r²SCAN+SOC run on Al₂Sc₆N (space group No. 225) finished: DOS within ~0.4 eV of E_F = 0.856 states/eV per atom
AM05 run on beta-SnLi finished: DOS within ~0.4 eV of E_F = 0.280 states/eV per atom
hybrid DFT (HSE06) run on rhombohedral molybdenum diboride finished: DOS within ~0.4 eV of E_F = 0.246 states/eV per atom
hybrid DFT (HSE06) run on Nb₃HfC₂N₂ (space group No. 8), neutral C monovacancy (V_C) (next to 2 Hf and 4 Nb), 32-atom cell finished: DOS within ~0.4 eV of E_F = 0.319 states/eV per atom
hybrid DFT (HSE06) run on GaNi₂Ti (space group No. 123), neutral antisite Ga on the Ni sublattice (Ga_Ni), 32-atom cell finished: DOS within ~0.4 eV of E_F = 0.380 states/eV per atom
LDA (VWN) run on SnWTa₂S₈ (space group No. 1), Se dopant on a S site (Se_S) (site 4 of 8), 1 in 16 finished: DOS within ~0.4 eV of E_F = 0.361 states/eV per atom
DFT (LDA) run on ZnMn₄N₃ (space group No. 194) finished: DOS within ~0.4 eV of E_F = 0.747 states/eV per atom, spin polarization near E_F = -4.33 %, maximum local spin moment = 2.708 μ_B
hybrid DFT (HSE06) run on L12 Pt₃Mn (space group No. 221), Pd dopant on a Mn site (Pd_Mn), 1 in 8 finished: DOS within ~0.4 eV of E_F = 0.581 states/eV per atom, spin polarization near E_F = -1.27 %, net spin magnetisation per cell = 35.79 μ_B, maximum local spin moment = 4.365 μ_B
DFT (r2SCAN) run on TiTaW2 (space group P4mm), neutral Ti vacancy, 32-atom cell finished: DOS within ~0.4 eV of E_F = 0.982 states/eV per atom
DFT (PBEsol) run on Sn₅Pd (space group No. 69), Bi dopant on a Sn site (Bi_Sn) (site 1 of 3), 1 in 20 finished: DOS within ~0.4 eV of E_F = 0.440 states/eV per atom
DFT (LDA) run on BaSrPtZn (space group R3m) finished: DOS within ~0.4 eV of E_F = 0.594 states/eV per atom
DFT (r2SCAN) run on Ta₄ZrC₅ (space group No. 139) finished: DOS within ~0.4 eV of E_F = 0.284 states/eV per atom
SOGGA11 run on Ir₂USi₂ (space group No. 139), neutral U monovacancy (V_U), 30-atom cell finished: DOS within ~0.4 eV of E_F = 1.183 states/eV per atom, spin polarization near E_F = 13.36 %, net spin magnetisation per cell = 3.143 μ_B, maximum local spin moment = 1.771 μ_B
DFT (r2SCAN) run on Ta2W3C5 (space group P-6m2) finished: DOS within ~0.4 eV of E_F = 0.402 states/eV per atom
DFT (r2SCAN) run on Nb₃Ti₃Si₄ (space group No. 38), Mn dopant on a Ti site (Mn_Ti) (6-fold site), 1 in 9 finished: DOS within ~0.4 eV of E_F = 0.400 states/eV per atom, spin polarization near E_F = 12.67 %, net spin magnetisation per cell = 2.364 μ_B, maximum local spin moment = 3.174 μ_B
DFT (LDA) run on PtCoMn4 (space group P21/m) (remark: doubtful: the run may have ended in a false, metastable or unconverged electronic or spin state) finished: DOS within ~0.4 eV of E_F = 1.646 states/eV per atom, maximum local spin moment = 0.000 μ_B